Simulation summary

crystal; symmetry; system; theory; remark; result
Q³ α-cristobalite SiO2(101) surface (4.9 SiOH nm⁻²); -; "band of the Si-O stretch of O bonded to Si and Y (the higher in wavenumber of 2 such; one mode per cell) at the reacting site after the step Y-O-H* + HfCl4 → Y-O-HfCl3* + HCl (earlier: YCp3 binds at O-H and loses Cp as CpH, then H2O replaces the grafted group's Cp with OH, releasing CpH (twice)), 1.6 nm² surface cell"; GGA-PBEsol; "not checked against measurements; another conformer than in r2SCAN+rVV10; one OH had gained or lost an atom beforehand, which the equation doesn't show; the product may have lower forms; rough, from few k-points"; IR band intensity per simulation cell (sum over both field directions parallel to the surface) 200 km/mol
β-Si3N4(0001) with 6.0 NH2 and 6.0 NH per nm²; -; "C atom (in a molecule with no bond to the surface; bonded to 2 H, N and C) of intact adsorbed (3-aminopropyl)triethoxysilane, coverage 0.67 per nm²"; PBEsol ΔSCF on r2SCAN+rVV10 geometries; not checked against measurements; core-level C 1s binding-energy shift (relative to C bonded to 2 H, N and C in gaseous APTES) -1.00 eV
cubic SrTiO3 (Pm-3m) with a 2.08% F fraction on the O sublattice (1.0×10²¹ cm⁻³); -; periodically repeated neutral dopants, lattice constants fixed at the undoped r2SCAN values, no SOC; TASK on r2SCAN geometries; "the same calculation in HSE06 missed its lab check; forms that distort the whole host were lower"; "calculated shift in band-gap energy when the undoped host is given as many electrons, balanced by a uniform positive background charge 0.101 eV; optical mass m_opt with the donors replaced by host atoms and jellium at the same free-electron count 0.763 m_0; unscreened plasma frequency of the undoped host with the same number of electrons in a jellium background 1.38 eV"
aqueous reaction between Si(OH)(CH3)2(OSi(OH)3) and H2O2 yielding Si(OH)(CH3)2(OOH) plus Si(OH)4; -; un-ionized molecules at 1 M in pure water, without explicit solvation; DLPNO-CCSD(T)/CBS//B3LYP-D4 plus ωB97M-V/SMD solvation; checked against only a few measurements; Gibbs free energy change for the reaction at 25 °C 19.7 kJ mol⁻¹
anatase O2Ti; I4_1/amd; Mg-on-Ti substitution neighboring a H interstitial defect, 0 charge state, S = 1/2, symmetry close to Cs; PBEsol on HSE06 geometries; this charge is never the stable one; "integrated spin density summed over all H sites 0.00 electrons; integrated spin density summed over all Mg sites 0.00 electrons; integrated spin density summed over all O sites 1.06 electrons; integrated spin density summed over all Ti sites -0.06 electrons"
amorphous Ga2O3; -; "Ga atom (bonded to 5 O; 3.87 Å from the defect) at an O vacancy (charge +2; the missing O was bonded to 3 Ga; nearest metals Ga at 2.4 Å, Ga at 2.7 Å, Ga at 2.8 Å, Ga at 3.0 Å and Ga at 3.0 Å)"; r²SCAN; "such values missed their lab check; a learned potential made the glass; the sign means little, as η is near 1"; "C_Q(⁷¹Ga) -19.8 MHz; EFG asymmetry parameter η 0.94"
zirconium grain-boundary diffusion along the CSL Σ5 (210)[001] symmetric tilt boundary in face-centred cubic copper; -; -; GGA-PBEsol; the same calculation in r2SCAN missed its lab check; energy change on segregation from the lowest-energy site in bulk Cu (negative if energetically favourable) -1.50 eV
inward diffusion of H at the Al/Ru-terminated RuAl(110) surface; -; 1.3 H atoms/nm², from its most stable site up to 2.15 Å deep to that 2.15 to 4.3 Å deep, no tunneling; RPBE + harmonic transition-state theory on rescaled rev-vdW-DF2 geometries and vibrations; not checked against measurements; "log₁₀(k/s⁻¹) at 200 °C 10.6; log₁₀(k/s⁻¹) at 300 °C 11.0; log₁₀(k/s⁻¹) at 400 °C 11.4"
bare ZrN(100); -; ordered monolayer of the carboxylic acid C5H10O2 (R-COOH → RCOO* + ½ H2, R = butyl), 3.82 molecules per nm², 2 per cell; BEEF-vdW on rev-vdW-DF2 geometries; not checked against measurements; "energy of reaction per attached molecule starting from the unfunctionalised substrate and the gas (negative if downhill) -3.02 eV; work function Φ of the uncoated substrate 2.70 eV"
uncovered Mo(110) substrate; -; one impact of a neutral 35 eV Ar atom, 0° off normal, aimed 0.1 Å from the center of the most open top-layer hollow, initial line of flight 1.56 and 1.72 Å from two top Mo atoms, T_sub = 0 K, depth w.r.t. the uppermost host atom (+ below, − above); r2SCAN molecular dynamics; one trajectory, not a mean; "nearest-neighbor distance of the projectile at t = 34.9 fs 1.74 Å; nearest-neighbor distance of the projectile at t = 47.7 fs 1.69 Å; nearest-neighbor distance of the projectile at t = 71 fs 2.46 Å; nearest-neighbor distance of the projectile at t = 103.4 fs 2.85 Å; nearest-neighbor distance of the projectile at t = 132.3 fs 3.55 Å; nearest-neighbor distance of the projectile at t = 160.6 fs 4.57 Å"
BP; F-43m; Sc_B at the (111) CTB, rotational twin, 0 charge state, energy at its bulk site set to zero; r2SCAN (VASP); "not checked against measurements; a lower structure may be missing"; "E_site (hexagonal stacking, 1.0 Å from the fault midplane toward the anion face) 0.073 eV; segregation energy in a cubic-stacked layer 1.6 Å from the fault centre towards the cation face -0.178 eV; segregation energy E_seg (negative if favorable) in locally cubic stacking, 3.6 Å from the fault center on the anion-face side 0.159 eV; segregation energy in a cubic-stacked layer 4.3 Å from the fault centre towards the cation face 0.036 eV; segregation energy in a cubic-stacked layer 6.9 Å from the fault centre towards the cation face 0.003 eV"
wurtzite AlN; P63mc; Ga on Al's site next to Li on Al's site, charge -1, spin 1/2, about Cs symmetry, nucleus: N with 3 Al at 1.88 to 1.89 Å and 1 Ga at 1.97 Å, 2.97 Å from the atom with the most spin; r2SCAN on HSE06 geometries; in a test radical the isotropic part was over 25% off the all-electron value; "a_iso(¹⁴N) 4.25 MHz; ¹⁴N dipolar HFCC A_dip (A∥ = A_iso + 2A_dip) 2.64 MHz"
amorphous indium-zinc oxide (1:5 In:Zn); -; "Zn atom (bonded to 3 O; 3.72 Å from the defect) at an O vacancy (charge 0; the missing O was bonded to 4 Zn; nearest metals Zn at 1.6 Å, Zn at 1.7 Å, Zn at 1.8 Å, Zn at 2.0 Å and Zn at 3.4 Å)"; r²SCAN; "not checked against measurements; a learned potential made the glass; with the core hole its sign may differ"; "initial-state Zn 1s core-level shift (CLS) from the mean Zn binding energy in the defect-free film 1.08 eV; initial-state Zn 1s core-level binding energy shift relative to the same atom in the defect-free structure 0.01 eV"
reaction cyclo[CCCCHCHCH]* → CCHCHCHCC* on Si-terminated tetragonal WSi2(112) precovered with 14.5 Si per nm²; -; supercell area of 1.24 nm²; harmonic transition-state theory on optB88-vdW//rev-vdW-DF2; "the same calculation in rev-vdW-DF2 missed its lab check on clean surfaces' barriers; the surface itself rearranges; the layer rearranges into a lower form than its reference; the search may have missed a lower arrangement of the layer"; "lg(k_fwd/s⁻¹) at 200 °C -10.8; lg(k_fwd/s⁻¹) at 300 °C -6.6; lg(k_fwd/s⁻¹) at 400 °C -3.7"
free-standing (-111) slab of monoclinic (P21/c) HfO2 with 6 cation layers; -; with 2 H2O taken up on each face, doped with 2 N for O and 1 O vacancy per 44 Å² cell, dopants in the middle layers; one-shot HSE06 on r2SCAN+rVV10 orbitals and geometries; "not checked against measurements; sensitive to the arrangement of H; the k-mesh can miss a band edge"; "ionisation energy on the higher-vacuum-level side 7.13 eV; IE (lower-E_vac face) 6.83 eV; EA (higher-vacuum-level surface) 2.58 eV; electron affinity Eea of the termination with the lower vacuum energy 2.27 eV; calculated VBM–CBM gap (counting any surface states) 4.5 eV"
non-crystalline InGaZnO4 formed by cooling at 3 kelvin per picosecond; -; "O atom (bonded to 1 In, 1 Ga and 1 Zn; 2.85 Å from the defect) at an O vacancy (charge 0; the missing O was bonded to 1 In, 1 Ga and 1 Zn; nearest metals Ga at 1.6 Å, Zn at 1.6 Å, In at 1.9 Å, Ga at 3.5 Å and Ga at 3.6 Å)"; LAK on r2SCAN geometries; "such values missed their lab check; a learned potential made the glass"; C_Q(¹⁷O) 4.85 MHz
ZrO2(-111) (monoclinic, hydroxylated, bridging OH at 4.5 nm⁻²); -; "N atom (in C11H24HfN3; bonded to 2 C and Hf; N-C 1.44 to 1.45 Å, N-Hf 2.04 Å) of reacted HfCp(NMe2)3 (turned into C11H24HfN3 (with H from the slab, on O)), at a coverage of 0.75/nm²"; r2SCAN ΔSCF on r2SCAN+rVV10 geometries; "not checked against measurements; other products may be lower"; "nitrogen 1s core-electron binding-energy shift relative to N bonded to 2 C and Hf in gaseous HfCp(NMe2)3, averaged over 3 such atoms -0.44 eV; ΔBE_initial(N 1s) vs. N bonded to 2 C and Hf in gas-phase HfCp(NMe2)3, 3-atom mean 0.46 eV; final-state (screening) part of the N 1s shift relative to N bonded to 2 C and Hf in gaseous HfCp(NMe2)3, a mean over 3 such atoms -0.90 eV"
gas-phase dissociative electron attachment e⁻ + Ta(NtBu)(OH) → Ta(NtBu) + OH⁻; -; -; CCSD(T)//ωB97X-D3(BJ); not checked against measurements; thermochemical threshold at 0 K 3.34 eV
cleavage of CCCHCCF2* into CCCHCCF* and F* on the Al/Cu-terminated (101) surface of θ-phase CuAl2; -; -; RPBE//rev-vdW-DF2; the saddle has no imaginary mode on a rigid slab; activation energy from the adsorbed reactant 0.55 eV
W(001)/o-Hf0.5Zr0.5O2/W(001) capacitor with an excess of 6.0 O/nm²; -; "Zr atom (bonded to 6 O at 2.07 to 2.19 Å and 1 F at 2.10 Å; bonded to the added F; 2.9 Å into the orthorhombic Hf0.5Zr0.5O2 from the electrode's outer plane that the polarization points towards) at interstitial F (2.5 Å into the orthorhombic Hf0.5Zr0.5O2 from the electrode's outer plane that the polarization points towards) in a stack"; r2SCAN ΔSCF; "atoms' shifts narrowly missed their lab check; one small model of the interface; the stack has a lower, rebuilt form; includes a wider rearrangement of the stack; without the defect, a final state screened by an electron from the metal, up to 1 eV under the poorly screened one; a final state screened by an electron from the metal, up to 1 eV under the poorly screened one"; Zr 3d CLS vs. the same atom with the defect absent -0.02 eV
bilayer of GaSe-type In2SeTe (Se-In-In-Te from the bottom) on GaSe-type In2SeTe (Te-In-In-Se from the bottom) in AbbA AbbA stacking; -; stacking listed bottom to top, anions in uppercase; r2SCAN+rVV10; not checked against measurements; "total energy minus that of the AbbA BccB stacking sequence 105.02 meV per unit cell; spacing of the atomic planes bounding the van der Waals gap 3.924 Å"
elementary step SiH3CH3* → SiH2CH3* + H* on δ-phase Ni2Si(100) in the b < a < c axis setting (Ni termination) with Cl pre-adsorbed at 5.7 per nm²; -; supercell area of 1.05 nm²; r2SCAN+rVV10//rev-vdW-DF2; "the same calculation in rev-vdW-DF2 missed its lab check on clean surfaces' barriers; the saddle is mainly another motion than the bond's breaking"; "activation energy from the adsorbed reactant 0.34 eV; transition-state energy relative to the gas-phase reactant -1.45 eV; ETS(covered) − ETS(clean), both relative to the gas phase 0.43 eV"
H/Si0.5Ge0.5(100)-(2×1) at a coverage of one H on each dimer atom; -; etch step (*GeH)(*Si)2Si(OH) + H2O(g) + H2O(g) → (*GeH)(*Si)Si(OH)2 + *SiH + H2O(g) (H2O breaking the Si-Si back bond, with a second H2O as the proton's relay), attack on the 2.36 Å bond of Si, initial distances to O, Si, Si and Ge of 1.66, 2.35, 2.36 and 2.47 Å respectively, 1.22 nm² slab cell; HSE06-D3(BJ)//r2SCAN+rVV10; "not checked against measurements; one random arrangement of the alloy"; "ΔE_ads of the co-adsorbed reactant pair (negative if favorable) -0.90 eV; reaction energy from separated reactants to separated products -0.31 eV; ΔE_rxn from isolated reactants to adsorbed products (before desorption) -0.68 eV; desorption energy E_des of the volatile product 0.37 eV"
amorphous indium-gallium oxide (1:2 In:Ga); -; O atom (bonded to 2 In and 1 Ga at 1.84 to 2.09 Å), non-defective cell, melt-quench realization 3; HSE06 on r2SCAN geometries; "such values missed their lab check; a learned potential made the glass"; C_Q(¹⁷O) 5.17 MHz
one Zn atom on free-standing monolayer GaS with one S vacancy in the upper face; -; -; HSE06+rVV10 on r2SCAN+rVV10 geometries; "the same calculation in r2SCAN+rVV10 missed its lab check; may not be converged; a lower state that displaces an atom of the sheet isn't counted"; "E_ads at the most favorable site, referenced to the isolated atom, positive for binding 0.21 eV; energy of the lowest-energy site referenced to the adatom on the pristine sheet -0.07 eV"
attack of H3PO4 on Si(OH)3-OTi(OH)3 (a cluster representing titanium silicate) that breaks the Si–O bond in water; -; explicit solvation by 3 further H2O, 1 mol dm⁻³ etchant, by an associative mechanism; LC-ωPBE-D3(BJ)/SMD//B3LYP-D4; "this method missed its lab check; the metal has fewer neighbors than in many solids, so may react far more easily than its film; the metal may hold too few waters; forms with a further bridge, which can be much lower, were left out"; "overall free-energy barrier ΔG‡ (25 °C, largest climb from the reactants or any earlier minimum) 54.3 kJ mol⁻¹; log10(k_Eyring/s⁻¹) per bond at 25 °C with 1 mol/L etchant 3.3"
aqueous-phase reaction Ga(OH)F(H2O)-NHGa(OH)2(H2O) + H2O2 breaking the Ga-N bond but not the O-O bond of H2O2 (cluster model of GaN); -; pathway with the entering group first bound to the metal, at 1 M etchant with 3 more explicit waters; ωB97M-V/SMD//B3LYP-D4; "this method missed its lab check; includes the metal's uptake of water; the metal may hold too few waters; forms with a further bridge, which can be much lower, were left out"; "reactant-complex free energy at 25 °C, referenced to the free reactants -4.6 kJ mol⁻¹; Gibbs free energy of the first transition state (Ga-O bond formation and H transfer) relative to the separated reactants at 25 °C 37.4 kJ mol⁻¹; ΔG of the intermediate vs. separated reactants (bond intact, new ligand other than H2O on the metal, 25 °C) 5.1 kJ mol⁻¹; Gibbs free energy change ΔG on going from the separated reactants to the second TS (Ga–N scission) at 25 °C 62.7 kJ mol⁻¹; G_rel of the product complex (25 °C, reference: infinitely separated reactants) -7.0 kJ mol⁻¹"
formation of Cu(SiH2Cl)Cl2 from CuCl and SiH2Cl2 by gas-phase oxidative addition; -; -; ωB97X-D3(BJ); "a species has a lower, rearranged form; an atom bridges the metal and another atom in the product; the path may end in a higher isomer of the product; a species is a high-lying triplet, not what would really form"; ZPE contribution to the enthalpy of reaction -1.8 kJ mol⁻¹
amorphous SiO2 on amorphous InGaZnO4; -; "In atom (bonded to 5 O at 1.97 to 2.34 Å; 3.1 Å from the defect's centre; 0.4 Å into the amorphous SiO2 from the interface) at an O vacancy with added H and F (charge +2; 0.3 Å into the amorphous InGaZnO4 from the interface) in a stack"; HSE; "one small model of the interface; includes a wider rearrangement of the stack"; indium partial atomic charge (IAO scheme, ground state) 1.32 e
N2TaTi; I4_1/amd; vacancy-mediated migration of In, ordered alloy, substitutional on the N site, paired with a N vacancy; r²SCAN; "not checked against measurements; activation energies built on it missed their lab check"; "migration barrier Em (∥ [010]) 2.29 eV; upper limit on the migration energy for diffusion in all three dimensions 2.37 eV; energy of the highest solute–vacancy exchange transition state above the lowest-energy solute–vacancy pair 0.87 eV"
OsSi; Pm-3m; freestanding 0.44-nm-thick (100)-oriented thin film, 3 atomic layers, symmetric Si termination; r²SCAN; -; "optimized spacing between layers 1 and 2, counted from the top surface 1.452 Å; optimized spacing between layers 2 and 3, counted from the top surface 1.452 Å"
Cl_O in amorphous In-Zn oxide (In:Zn = 5:1); -; -; r²SCAN; "a learned potential made the glass; not checked against measurements; the sites that gave a value needn't be typical; some of the neutral vacancies are shallow in r2SCAN, and may ionise in a larger cell"; standard deviation over sites of the Fermi level, counted upwards from the conduction band minimum, at which the ion takes two electrons and parts into a neutral O vacancy and a distant ion (charge +1) 0.47 eV